Calculated properties

bare TiN(100) surface, reaction [C6H5O3P]H* + MoCl5 → [C6H5O3P]MoCl4* + HCl at a full inhibitor layer of phenylphosphonic acid (bound by PhPO3H2 → PC6H6O3* + ½ H2; 4.5 per nm²), less one molecule per cell,, in-plane cell area 1.78 nm², pressure of the gas 10 Pa | transition-state theory on rev-vdW-DF2//r2SCAN+rVV10 (remark: not checked against measurements; an unconfirmed saddle; each molecule is taken to wait as the bound ion; the adsorbed precursor is ionized, so this holds only at about one per cell; with estimated vibrations) | log10(k/s⁻¹) from the adsorbed state at 400 °C -6.2
a-SiO2 (4.1 OH/nm²) bearing O-Co(C5H5)* formed by O-H* + Cp2Co → O-Co(C5H5)* + CpH, reaction Co(C5H5)* + H2 → CoH(C5H5)* + H* (with that H on an atom that held the fragment), in-plane cell area 1.45 nm², pressure of the gas 10 Pa | transition-state theory on ωB97M-V//r2SCAN+rVV10 (remark: not checked against measurements; a spin crossing wasn't calculated; an unconfirmed saddle; one patch of a glass that a learned potential made; the precursor's own reaction is doubtful; the slab has a lower form; with estimated vibrations) | log10(k/s⁻¹) from the adsorbed state at 250 °C 2.3